DFT results

Task: estimate the r²SCAN result for Zr5Mn4Ni (P4/mmm).
Answer: ⟨V_Bader⟩(Zr) 17.3 Å3, ⟨V_Bader⟩(Mn) 19.7 Å3 and ⟨V_Bader⟩(Ni) 18.2 Å3

Task: estimate the r2SCAN+rVV10 result for Ba1 Cl6 Hf1 (No. 15).
Answer: ⟨V_Bader⟩(Ba) 25.9 Å3, ⟨V_Bader⟩(Hf) 11.3 Å3 and ⟨V_Bader⟩(Cl) 31.5 Å3

Q: What does r²SCAN give for TeO3 (R-3c)?
A: The ⟨V_Bader⟩(Te) is 8.3 Å3 and the ⟨V_Bader⟩(O) is 12.6 Å3.

Q: What does r2SCAN+U+rVV10 give for Br8 Fe2 Na1 (No. 2)?
A: The ⟨V_Bader⟩(Na) is 9.9 Å3, the ⟨V_Bader⟩(Fe) is 12.3 Å3 and the ⟨V_Bader⟩(Br) is 39.3 Å3.

Task: estimate the r²SCAN result for B1 Ge1 Ni5 (No. 123).
Answer: ⟨V_Bader⟩(Ni) 10.4 Å3, ⟨V_Bader⟩(Ge) 12.2 Å3 and ⟨V_Bader⟩(B) 7.6 Å3

Q: What does r²SCAN give for Hf4 Ni3 Pt1 (No. 25)?
A: The ⟨V_Bader⟩(Hf) is 14.1 Å3, the ⟨V_Bader⟩(Ni) is 18.0 Å3 and the ⟨V_Bader⟩(Pt) is 23.6 Å3.

Q: What does r2SCAN+rVV10 give for Cs2U2SnTe6 (C2/m)?
A: The ⟨V_Bader⟩(Cs) is 40.9 Å3, the ⟨V_Bader⟩(U) is 23.1 Å3, the ⟨V_Bader⟩(Sn) is 26.1 Å3 and the ⟨V_Bader⟩(Te) is 48.3 Å3.

Task: estimate the r²SCAN result for As4 Au3 Ba2 Cu1 (No. 115).
Answer: ⟨V_Bader⟩(Ba) 25.2 Å3, ⟨V_Bader⟩(Cu) 15.9 Å3, ⟨V_Bader⟩(Au) 23.5 Å3 and ⟨V_Bader⟩(As) 22.1 Å3

Task: estimate the r2SCAN+rVV10 result for InSbSeS2 (P21/m).
Answer: ⟨V_Bader⟩(In) 18.4 Å3, ⟨V_Bader⟩(Sb) 23.8 Å3, ⟨V_Bader⟩(Se) 36.7 Å3 and ⟨V_Bader⟩(S) 26.2 Å3

Task: estimate the r²SCAN result for Rb2Cd3O4 (C2/c).
Answer: ⟨V_Bader⟩(Rb) 25.7 Å3, ⟨V_Bader⟩(Cd) 17.6 Å3 and ⟨V_Bader⟩(O) 16.3 Å3

Task: estimate the r²SCAN result for In2 Mg1 (No. 63).
Answer: ⟨V_Bader⟩(Mg) 8.9 Å3 and ⟨V_Bader⟩(In) 31.9 Å3

Q: What does r²SCAN give for Ga1 Ge1 Pt2 Sr1 (No. 129)?
A: The ⟨V_Bader⟩(Sr) is 17.6 Å3, the ⟨V_Bader⟩(Pt) is 24.8 Å3, the ⟨V_Bader⟩(Ga) is 15.2 Å3 and the ⟨V_Bader⟩(Ge) is 16.2 Å3.

Task: estimate the r²SCAN result for Ca2Pd4As3P (P-4m2).
Answer: ⟨V_Bader⟩(Ca) 13.9 Å3, ⟨V_Bader⟩(Pd) 19.6 Å3, ⟨V_Bader⟩(As) 20.6 Å3 and ⟨V_Bader⟩(P) 18.9 Å3

Q: What does r2SCAN+U give for K3Sr2MoO6 (C2/m)?
A: The ⟨V_Bader⟩(K) is 19.0 Å3, the ⟨V_Bader⟩(Sr) is 16.8 Å3, the ⟨V_Bader⟩(Mo) is 9.9 Å3 and the ⟨V_Bader⟩(O) is 15.6 Å3.

Task: estimate the r²SCAN result for Ba2 O9 P2 Te1 (No. 2).
Answer: ⟨V_Bader⟩(Ba) 24.2 Å3, ⟨V_Bader⟩(P) 2.8 Å3, ⟨V_Bader⟩(Te) 18.5 Å3 and ⟨V_Bader⟩(O) 15.7 Å3

Task: estimate the r²SCAN result for Dy1 Pt1 Sn1 (No. 189).
Answer: ⟨V_Bader⟩(Dy) 16.3 Å3, ⟨V_Bader⟩(Pt) 26.2 Å3 and ⟨V_Bader⟩(Sn) 21.9 Å3